First-principles data

tetragonal RuGa2Al(111) surface (space group P4_2/mnm) | r2SCAN | E_vac − E_F: 4.36 eV
orthorhombic FeCoSi4 (space group Cmce), double counting: fixed, bands: r2scan, kelvin: 600 | r2SCAN+DMFT at 600 K with a fixed double counting, paramagnetic, with an assumed rate for phonons (remark: with mostly assumed scattering) | DMFT-calculated specific electrical resistance at 600 K: 126 micro-ohm cm | Seebeck coefficient S at T = 600 K from dynamical mean-field theory: -42 μV/K